First-principles data

Task: estimate the rVV10 result for a neutral Se vacancy defect (next to 2 Al and 1 Sb) in AlSbSe4 (space group C2/m) (pure-element reservoirs, 36-atom supercell).
Answer: energy of formation 0.03 eV

Task: estimate the r²SCAN0 result for NaNpCO5 (space group Pmn21).
Answer: calculated HOMO-LUMO gap 5.599 eV and highest spin magnetic moment among all atomic sites 2.171 μ_B

When Sr2LaFe3O9 (phase not stated) is measured, the ordered moment is 2.8 μB (for Fe, Fe5+ site, charge-ordered state, approximate, neutron diffraction).
Q: What does vdW-DF-C09 give for Sr2LaFe3O9 (space group P-3m1)?
A: The near-Fermi-level density of states (DOS, window half-width ≈ 0.4 eV) is 0.329 states/eV per atom, the spin polarization near the Fermi level is -47.23 % and the highest spin magnetic moment among all atomic sites is 2.738 μ_B.

Task: estimate the DFT (r2SCAN) result for ScGa2F9 (space group P-3m1) (remark: doubtful: two programs disagree under PBEsol).
Answer: bulk modulus 117 GPa

Q: What does DFT-LDA give for the (010) surface plane of Nb2Ni2GeSi (space group Pmc21) (slab thickness = 14.2 Å) (remark: doubtful: it includes the strain energy of another functional's geometry)?
A: The specific surface energy is 2.71 J m-2.

Task: estimate the rev-vdW-DF2 result for a freestanding sheet of SrHI (space group P4/nmm) (2-layer stack).
Answer: electron affinity (EA) 2.69 eV

Q: What does HISS give for the (010) surface plane of TiWNi2Si2 (space group P21/m) (slab thickness = 5.4 Å)?
A: The near-Fermi-level density of states (DOS, window half-width ≈ 0.2 eV) is 0.318 states/eV per atom.

Task: estimate the DFT (r2SCAN) result for Si substituting for Au in β-Ti3Au (space group Pm-3n) (1 in 8).
Answer: a 5.072 Å, mean dopant–neighbour distance over the 12 closest atoms 2.823 Å and lattice volume change on a per-atom basis -0.702 %

Task: estimate the DD-r²SCANH result for As substituting for N in Y3NO3 (space group R-3m) (1 in 4).
Answer: calculated largest energy gap near the Fermi level 3.110 eV and calculated HOMO-LUMO gap 3.110 eV

Q: What does DFT-LDA give for SnGe3 (space group C2) (remark: doubtful: it includes the strain energy of another functional's geometry)?
A: The E_f is 0.03 eV atom⁻¹.

Q: What does PET-MAD-S 1.6 (machine-learned potential) give for BaPdAg2In4 (space group R-3m)?
A: The volume per atom is 24.5 Å³ per atom.

Task: estimate the hybrid DFT (HSE06) result for a freestanding sheet of SiC.
Answer: electron affinity (EA) 2.10 eV

Q: What does CAM-B3LYP give for CaLi4AsP (space group P2/m)?
A: The calculated energy gap is 4.35 eV.

Task: estimate the DFT (r2SCAN) result for CaRh2GaSi (space group P4/nmm).
Answer: calculated energy gap 0.00 eV

Task: estimate the rVV10 result for VSnS4 (space group C2/m).
Answer: near-Fermi-level density of states (DOS, window half-width ≈ 0.4 eV) 0.508 states/eV per atom, spin polarization near the Fermi level 47.90 % and highest spin magnetic moment among all atomic sites 0.741 μ_B

Task: estimate the DFT (r2SCAN) result for Se substituting for Cl in Rb2GeCl4Br2 (space group I4/mmm) (1 in 16).
Answer: substitutional energy 2.45 eV